Simulation summary

| Compound | Symmetry | System | Functional | Remark | Result |
|---|---|---|---|---|---|
| zinc-blende InP | F-43m, no. 216 | migration of the copper interstitial, q=+1 | DFT-HSE06 | - | migration barrier for 3D diffusion 0.74 eV |
| MoSeS | P-6m2 | Se on Mo's site, site 1a at 0 0 0, in the growth that favours it most | r2SCAN+rVV10 with HSE06 band edges | further charges may be stable | ΔHf (EF = E_VBM + Eg/2) 3.67 eV |